Calculated properties

formula  case  theory  remark  infrared intensity I_⊥ (per cell, field perpendicular to the surface plane) [km/mol]
hydroxylated monoclinic HfO2(001), with 7.6 bridging OH per nm²  band of the bend of OH bonded to two Hf (the 2nd highest in wavenumber of 3 such; 4 modes per cell) at the reacting site before the step O-H* + HfCl4 → O-HfCl3* + HCl, 1.1 nm² cell  rev-vdW-DF2  not checked against measurements  80
amorphous SiO2 with 2.1 OSiMe3 and 2.1 OH per nm²  band of the O-H stretch of weakly hydrogen-bonded OH bonded to Si (2 modes per cell), 1.5 nm² cell  DFT (PBEsol)  not checked against measurements; one small patch, and a learned potential made the glass  36
hydroxylated (0001) surface of α-Al2O3 at a bridging OH coverage of 15.3 nm⁻²  band of the Mo-O stretch of O bonded to Al and Mo (mixed with the bend of OH bonded to Mo; one mode per cell) at the reacting site after the step O-MoF5* + H2O → O-MoF4(OH)* + HF (earlier: MoF6 binds at O-H and loses F as HF), slab model with a cell area of 1.4 nm²  rev-vdW-DF2  not checked against measurements; the product may have lower forms  130
GaN(0001) with a full mixed monolayer on the first-layer Ga atoms (75% NH2, 25% NH3)  band of the scissor of NH2 bonded to Ga (the 4th highest in wavenumber of 4 such; 3 modes per cell), slab model with a cell area of 1.0 nm²  rev-vdW-DF2  not checked against measurements; the slab has an unscreened polarization field  17